First-principles data

According to RPA+rSE@PBEsol//r2SCAN+rVV10, HfCl4 on NH2/H-terminated Si(100)-(2×1), one of each per dimer, with the NH2 groups all on one side of the dimer row (adsorbed without dissociation, 0.85/nm²) (remark: not checked against measurements) has an adsorption energy, defined as E(adsorbate/surface) − E(surface) − E(free adsorbate) of -1.97 eV.
At the DFT-HSE06 level, a chromium interstitial defect (Cr_{i}) in α-germanium(II) telluride shows a nearest-neighbour Cr–Te distance, charge state +2 of 2.72 angstrom, a nearest-neighbour Cr–Te distance, charge state +1 of 2.73 angstrom and a nearest-neighbour Cr–Te distance, charge state 0 of 2.73 angstrom.